Calculated properties

| Compound | Symmetry | System | Method | Remark | Result |
|---|---|---|---|---|---|
| O(2×1)/Mo(110) with threefold-hollow adsorption at θ_O = 0.5 | - | N atom (bonded to 2 C and Ti; one of 2 alike) of intact adsorbed Ti(NMe2)4, coverage = 0.89/nm2 | r2SCAN on r2SCAN+rVV10 geometries | at best metastable, as a reacted form is lower | Bader charge of N (ground state) -1.22 e; Bader charge of N (with the core hole, counting its charge) -1.18 e; adsorbate's gain of Bader electrons with the core hole (which overstates the charge transfer) 0.64; range of the initial-state N 1s shifts over the like atoms (highest less lowest) 0.19 eV |
| MgO | Fm-3m | Al on Mg's site next to B on Mg's site, charge +1, spin 1/2, about Cs symmetry, nucleus: B with 3 O at 1.53 Å and 3 Mg at 2.53 Å, part of the defect and with the most spin | HSE | - | quadrupole coupling eQVzz/h of ¹¹B -1.49 MHz; field-gradient asymmetry η 0.03; net spin on the atom (in its Voronoi cell) 0.660 electrons; net s spin on the atom (in its PAW sphere) 0.129 electrons; net p spin on the atom (in its PAW sphere) 0.278 electrons |